Computed values

r2SCAN run on Mg-Ag compound Mg4Ag3 in #139 finished: modulus of rigidity = 31 GPa, modulus of elasticity in tension = 80 GPa